Crystal	Space group	Method	Calculated density [g cm⁻³]	Formation energy with respect to competing phases [meV per atom]	Crystal binding energy relative to isolated atoms [eV atom⁻¹]
RbCuPdSe5	P21/m	r²SCAN+rVV10	5.39	-15	3.36